Calculated properties

## CH3F_ads → CH3_ads + F_ads on silicon-terminated CoSi2(111)
r2SCAN+rVV10//rev-vdW-DF2 results
remark: the same calculation in rev-vdW-DF2 missed its lab check; only an estimate, as no saddle converged
ETS − EIS, with the adsorbed reactant as initial state: 0.19 eV
Ea,app (from the gas-phase reactant): -0.01 eV

## gas-phase reaction Fe(acac)3 + HF → FeF(acac)2 + Hacac, acac: acetylacetonato
ωB97M-V//PBE0-D3(BJ) results
remark: not checked against measurements; a ground state's spin is unsure
enthalpy change of the reaction at 298 K: 11.7 kJ/mol
free energy change ΔG for the reaction at 298 K, 1 bar: -7 kJ/mol
free energy change ΔG for the reaction at 500 K, 1 bar: -21 kJ/mol
free energy change ΔG for the reaction at 700 K, 1 bar: -34 kJ/mol